With transition-state theory on HSE06-D3(BJ)//r2SCAN+rVV10, we obtain for tricarbonyl(trimethylenemethane)ruthenium adsorbed on a full inhibitor layer of hexafluoroacetylacetone (enol) (bound by Hhfac + NH2* → C5HO2F6* + NH3; 1.7 per nm²), less one molecule per cell, on amorphous Si3N4 surface with 4.3 NH2 nm⁻² and 4.3 NH nm⁻² (supercell area 1.16 nm², p_gas = 10 Pa) (remark: not checked against measurements; one patch of a glass that a learned potential made; the slab has a lower form; with estimated vibrations) a log₁₀ of the equilibrium fractional surface coverage of the undissociated molecule at 250 °C, reactions excluded of -6.6. With transition-state theory on rev-vdW-DF2//r2SCAN+rVV10, we obtain for bis(ethylcyclopentadienyl)ruthenium adsorbed on a full inhibitor layer of ethanol (bound by EtOH + OH* → C2H5O* + H2O; 5.9 per nm²) on non-crystalline HfO2 with 6.7 surface OH groups per square nanometer (supercell area 1.19 nm², p_gas = 10 Pa) (remark: not checked against measurements; one patch of a glass that a learned potential made; with estimated vibrations) a log₁₀ of the equilibrium fractional surface coverage of the undissociated molecule at 250 °C, reactions excluded of -8.4. Calculations on bis(ethylcyclopentadienyl)ruthenium adsorbed on a full inhibitor layer of acetic acid (bound by AcOH → C2H3O2* + ½ H2; 7.4 per nm²) on W(110) (clean surface) (supercell area 1.48 nm², p_gas = 10 Pa) with transition-state theory on optB88-vdW//r2SCAN+rVV10 (remark: not checked against measurements; with estimated vibrations) yield a log₁₀ of the equilibrium fractional surface coverage of the undissociated molecule at 250 °C, reactions excluded of -8.1. With transition-state theory on HSE06-D3(BJ)//r2SCAN+rVV10, we obtain for MoOCl4 adsorbed on a full inhibitor layer of bis(dimethylamino)dimethylsilane (bound by SiMe2(NMe2)2 + H* → SiC4H12N* + C2H7N; 2.1 per nm²) on non-crystalline SiO2 with 4.1 surface OH groups per square nanometer (supercell area 1.45 nm², p_gas = 10 Pa) (remark: not checked against measurements; one patch of a glass that a learned potential made; the adsorbed precursor is ionized, so this holds only at about one per cell; the slab has a lower form; with estimated vibrations) a log₁₀ of the equilibrium fractional surface coverage of the undissociated molecule at 400 °C, reactions excluded of -6.7. Calculations on bis(hexafluoroacetylacetonato)copper adsorbed on Cu(111) (clean surface) (supercell area 1.48 nm², p_gas = 10 Pa) with transition-state theory on r2SCAN+rVV10 (remark: a lower, reacted state exists; the adsorbed molecule has a nearly broken bond) yield a log₁₀ of the equilibrium fractional surface coverage of the undissociated molecule at 250 °C, reactions excluded of 0.0. With transition-state theory on r2SCAN+rVV10, we obtain for H2 adsorbed on a full inhibitor layer of iodoethane (bound by EtI + H* → C2H5* + HI; 4.5 per nm²) on non-crystalline Al2O3 with 7.2 surface OH groups per square nanometer (supercell area 1.11 nm², p_gas = 10 Pa) (remark: this method missed its lab check on layers' densities and losses; one patch of a glass that a learned potential made; the slab has a lower form) a log₁₀ of the equilibrium fractional surface coverage of the undissociated molecule at 250 °C, reactions excluded of -7.8. With transition-state theory on optB88-vdW//r2SCAN+rVV10, we obtain for (2,4-dimethylpentadienyl)(ethylcyclopentadienyl)ruthenium adsorbed on a full inhibitor layer of bis(dimethylamino)dimethylsilane (bound by SiMe2(NMe2)2 → SiC6H17N2* + ½ H2; 1.9 per nm²), less one molecule per cell, on Ru(0001) (clean surface) (supercell area 1.57 nm², p_gas = 10 Pa) (remark: not checked against measurements; with estimated vibrations) a log₁₀ of the equilibrium fractional surface coverage of the undissociated molecule at 250 °C, reactions excluded of -2.5. Calculations on 1,2,4-triazole adsorbed on bare Mo(110) (1.12 nm² cell, gas at 10 Pa) with transition-state theory on r2SCAN+rVV10 yield a log₁₀ of the equilibrium fractional surface coverage of the undissociated molecule at 250 °C, reactions excluded of 0.0.